Simulation summary

At the r2SCANh level, LiCo3FeS5 (space group P1) shows a largest atomic magnetic moment of 3.71 μB and a saturation magnetisation μ_0M_s of 0.06 T. At the G0W0 from r2SCAN, before the exciton level, YOBr (space group R-3m) shows a calculated G0W0 band gap without excitonic effects of 6.22 eV. At the PBE level, Li2PdTe (space group P63/mmc) shows a V/N of 19 Å3/atom. According to PBE, Cu2B2S3 (space group P31m) has an E_form of -0.2 eV per atom. According to r2SCAN, Gd2SnGe2 (space group P4/mbm) has a mass density of 8.10 g/cm3, an atomization energy per atom of 4.57 eV per atom and a total DOS at the Fermi energy of 0.326 per eV per atom. At the r2SCAN+rVV10 level, Cd2AuInSe4 (space group I-4) shows a V/N of 28 Å3/atom. According to r2SCAN, Co3Si (space group P63/mmc) has a total magnetic moment per atom of 1.0 μB/atom. At the r2SCAN level, AgNbO3 (space group R3) shows an E_form of -2.1 eV per atom. According to r2SCAN with spin-orbit coupling, Cs2Ra2Pt3 (space group I213) has a r²SCAN spin-splitting energy ΔE at the VBM of 32 meV, a Rashba parameter at the VBM (r2SCAN) of 0.35 eV Å, a single-axis spin fraction at the valence band edge in r²SCAN of 99 %, an overall weight of one spin axis in the VB-edge spin texture with the r2SCAN meta-GGA of 33 % and a r2SCAN spin splitting at the conduction band minimum of 96 meV. At the r2SCAN level, Cs2AgScF6 (space group Fm-3m) shows an E_form of -3.2 eV per atom. According to r2SCAN+D3, hexagonal diamond (C) has a calculated band gap Eg of 3.6 eV. Experiment gives C (diamond, Fd-3m) a band gap of 5.45 eV (undoped). According to r2SCAN+rVV10, MnSnO4 (space group P21/c) has an E_form of -2.0 eV per atom.